DFT results

tetragonal Zr4NiP [#124]; PBEsol+DMFT; largest local d moment surviving at long times in the paramagnet 0.050 Bohr magnetons; largest unscreened (instantaneous) d-shell local moment 1.055 Bohr magnetons; quasiparticle mass enhancement 1.025
tetragonal ordered AlAs0.75Sb0.25 [#121], P incorporated on the As sublattice (site 1 of 2), 1/15 substitution; DSH; calculated largest energy gap near the Fermi level 1.835 eV; calculated E_LUMO − E_HOMO 1.835 eV
β-beryllium oxide, As incorporated on the Be sublattice, 1/16 substitution; MGGAC; total magnetic moment per cell 0.999 Bohr magnetons; largest local spin magnetic moment μ_spin 0.428 Bohr magnetons
orthorhombic FeRu3Al12 [#38]; HSE; calculated bandgap energy 0.5 eV
HfPd3Ga2 [P-3m1], Li substituting for Pd (next to 7 Ga, 1 Hf and 6 Pd), 1 in 18; HSE; energy of substitution 0.8 eV
tetragonal PtGaSi(100) surface [#129], t_film = 10.3 Å; rev-vdW-DF2; work function φ 4.9 eV
sigma-Ni2P2O7 [P21/c], (010) surface, 14.7 Å film; r²SCAN (remark: not the ground state); magnetization M 0.4 μ_B/atom
tetragonal Zr8Au [#139]; EAM (force field); volume 23 Å^3/atom
La2Ir2Cu [Immm], (100) surface, 8.6 Å film; r²SCAN; average nearest-neighbour interatomic distance 2.649 angstrom; separation of the film's two opposite outermost atomic planes 6.842 angstrom; shortest nearest-neighbor distance 2.495 angstrom
CaSb [P63/mmc], (10-10) surface, 16.4 Å film; GGA-PBEsol; calculated bandgap energy 0.0 eV
TaMo3S7Se [P3m1], As substituting for Se, 1 in 4; r²SCAN+D3(BJ)+SOC (remark: doubtful: it includes the strain energy of another functional's geometry); energy of substitution 1.6 eV
LaCoGe3 [I4mm], (100) surface, 8.6 Å film; HSE; work function φ 4.1 eV